Computed values

## Ga6 La1 in P4/nbm, #125
TM results
remark: doubtful
density of states within about 0.4 eV of the Fermi energy: 0.157 states/eV per atom

## SrRuIrSi2 in I-4m2, (100) surface, 6.2 Å film
HSEsol results
density of states within about 0.2 eV of the Fermi energy: 0.302 states/eV per atom

## Ti6WIr5 in Cmmm, (010) surface, 6.4 Å film
r2SCAN+D3(BJ)-ATM+SOC results
surface formation energy: 2.45 J/m^2

## ordered In0.25Ga0.75Te0.25Se0.5S0.25 in Pm, #6
r2SCAN+D3(BJ) results
hole conductivity effective mass (directional harmonic mean): 0.307 m₀
energy of mixing ΔE_mix (reference states: Ga4TeSe2S and In4TeSe2S, both in space group P2/m): 20.93 meV per atom